DFT results

BiCuO(AsO4) (P-1)
functional: DFT (r2SCAN)
absolute value of the spin moment μS at the Cu site (SOC included): 0.68 Bohr magnetons

Ag7PSe6 argyrodite
functional: DFT (r2SCAN)
elastic stiffness C11: 57.4 GPa
elastic stiffness C12: 34.9 GPa
elastic stiffness C44: 15.1 GPa

K2HgCdBr6 (R3)
functional: r2SCAN+rVV10
electron mass m* in the basal (ab) plane: 0.42 m_e
me*[001]: 0.32 m_e

La2Cu2Au (C2/m)
functional: DFT (r2SCAN)
DOS at EF: 0.75 per eV per atom